DFT results

crystal; symmetry; case; functional; remark; result
Mg3MoO6; #148; -; DD-RSH-CAM; -; "computed largest gap near EF 5.202 eV; computed gap between the highest occupied and lowest unoccupied levels 5.202 eV"
Nb2W2MoC5; #156; neutral missing Mo atom (VMo), supercell size: 40 atoms; v2-sregTM; -; DOS within ~0.4 eV of EF 0.405 states/eV per atom
Pb3SnTe4; Cmmm; neutral Te vacancy (next to 5 Pb and 1 Sn), 32-atom cell, from the pure elements; PET-OMAD-S (machine-learned potential); -; defect formation energy 1.9 eV
Mg2YIn3; #65; -; MS0; doubtful: it includes the strain energy of another functional's geometry; formation energy from the elements -0.4 eV/atom
Mn5Ir; #189; Zn at the Mn position (ZnMn) (next to 2 Ir and 10 Mn), sublattice concentration 1/30; MS-B86bl; doubtful: it includes the strain energy of another functional's geometry; energy of substitution 0.5 eV
Au2CuSn4; #12; neutral interstitial Sn (Sn_i), 28-atom cell, μi = μi(pure element); PBEsol; -; defect formation energy 1.7 eV
Cs2RbMnO4; Imm2; (100) surface, 15.7 Å film; r2SCAN; -; IP 3.2 eV
(11-20) Co2NiCu surface; #156; 6.2 Å slab; r2SCAN; -; E_surf 2.3 J m⁻²